First-principles data

## a free-standing (101) film of 8 cation layers cut from polar orthorhombic (Pca21) HfO2, polar axis c, 1×2 cell, with 3 × (F⁻ added on the positive face and O replaced by F on the negative face) per 73 Å² cell
r²SCAN on r²SCAN+rVV10 geometries results
remark: not checked against measurements; includes the effect of the field from its faces' net charge
excess energy normalised to surface area, averaged over both sides, taking the crystal and free HF and H₂O at 0 K as zero: 0.906 J/m^2
excess energy over the bulk monoclinic (P21/c) polymorph and free HF and H₂O molecules at 0 K: 319.0 meV per cation
energy of reaction of HF with the clean slab to give surface charges and H₂O, per charge pair (negative if downhill): -3.611 eV

## vacuum-separated Hf₀.₅Zr₀.₅O₂ (001) slab containing 8 cation planes and constructed from the tetragonal structure (space group P42/nmc), 3.6 × 3.6 × 5.2 Å cell setting, Hf/Zr ordered in alternate layers, 2 O removed per 26 Å² of each surface and 2 F added per atom removed
HSE06 on r²SCAN+rVV10 geometries results
remark: not checked against measurements; the film left that phase as it relaxed, and what it became depends on the search
excess energy normalised to surface area, averaged over both sides, taking the crystal and free HF and H₂O at 0 K as zero: -1.207 J/m^2
excess energy over the bulk monoclinic (P21/c) polymorph and free HF and H₂O molecules at 0 K: -117.1 meV per cation
ΔE per O → 2 F exchange vs. the bare slab (HF in, H₂O out, negative if favorable): -2.006 eV
magnitude of the vacuum-level offset between the two faces: 0.00 eV